DFT results

| formula | symmetry | theory | result |
|---|---|---|---|
| Ba3LaO4 | No. 139 | r2SCAN | R at λ = 450 nm 5 %; R at λ = 550 nm 4 %; R at λ = 633 nm 1 %; R at λ = 650 nm 1 % |
| Y2PdPt2 | No. 127 | r2SCAN | worst-axis resistivity scaling figure of merit ρ0 × λ 21.2 ×10⁻¹⁶ Ω m² |
| Ta6Nb5W | Immm | r2SCAN | worst-axis resistivity scaling figure of merit ρ0 × λ 6.60 ×10⁻¹⁶ Ω m² |
| InSnSe | No. 164 | r²SCAN+rVV10 | ωp 1.13 eV; Fermi-surface rms average of vF 4.70 ×10⁵ m/s; ρ·λ 202 ×10⁻¹⁶ Ω m²; minimum plasma energy ħω_p 1.05 eV; plasma frequency along the direction where it is highest 1.17 eV; best-axis ρλ 176 ×10⁻¹⁶ Ω m² |
| Ca8Sb5Br | No. 82 | r²SCAN+rVV10 | mean Ca Bader volume 15.5 Å³; mean Sb Bader volume 50.9 Å³; mean Br Bader volume 39.4 Å³ |
| YSc2Mg2 | No. 63 | r2SCAN | occupation n_4d per Y atom 2.5; centroid of the occupied Y 4d PDOS (EF = 0) -1.10 eV; occupation n_3d per Sc atom 1.9; centroid of the occupied Sc 3d PDOS (EF = 0) -0.85 eV |
| WFe4Pt5 | No. 123 | r2SCAN | D(EF) with spin-orbit interaction 0.56 per eV per atom; cohesive energy with SOC 5.47 eV atom⁻¹ |
| Fe2As2O7·2H2O | P21/c | HSE06 | maximum magnitude of the atomic-sphere moment μ(Fe) 3.47 μ_B |
| Li2BaAl2Ge2 | No. 166 | r2SCAN | R at λ = 450 nm 49 %; R at λ = 550 nm 52 %; R at λ = 633 nm 52 %; R at λ = 650 nm 50 % |
| BiVO3F | P21/c | r²SCAN+U | slope of Eg versus pressure -47.0 meV/GPa; computed ∂Eg/∂(ln V) 2.76 eV; computed volume deformation potential of the minimum direct band gap 2.68 eV; volume dependence of the magnetic moment, ∂ln m/∂ln V 0.23; hydrostatic bulk modulus 58.6 GPa |
| Ca2Pd6As3 | No. 189 | r2SCAN | C11 156 GPa; C12 90.9 GPa; C13 76.5 GPa; C33 164 GPa; C44 33.1 GPa |
| Ca2GaSbO6 | No. 14 | r2SCAN | computed minimum direct band gap 3.41 eV; computed SOC-corrected band gap 3.29 eV |
| VNi9Sb2 | No. 123 | r2SCAN | minimum Ni–Ni interatomic distance 2.46 Å; dNN(V–Ni) 2.46 Å; dNN(Ni–Sb) 2.57 Å |
| Ra2AmReO6 | Fm-3m | r2SCAN | principal EFG component Vzz at the Ra site 4.03 ×10²¹ V/m²; electric field gradient asymmetry η at the radium nucleus 0.00; principal EFG component Vzz at the O site 4.31 ×10²¹ V/m²; electric field gradient asymmetry η at the oxygen nucleus 0.00; unsigned quadrupole coupling constant (QCC) of O 2.67 MHz; highest ν_NQR(O) 0.800 MHz |
| Nb5Rh4Ir | No. 123 | r2SCAN | Re εr at 633 nm wavelength 5.2; imaginary dielectric function ε2(633 nm) 34 |
| Ca2CuSb2 | No. 36 | r²SCAN+rVV10 | lightness (L*) 60; CIELAB red-green coordinate a* -3; CIE 1976 b* coordinate -13; C*ab 14 |